| Compound | Symmetry | Functional | Remark | Result |
|---|---|---|---|---|
| tetragonal Th$_{9}$O$_{10}$Te$_{8}$ | I4/mmm, #139 | r2SCAN+rVV10 | - | total magnetic moment per atom 0.0 μB per atom |
| α-strontium metatantalate | - | DFT (r2SCAN) | without LO-TO splitting | maximum zone-center phonon frequency (no LO-TO splitting) 910 cm⁻¹ |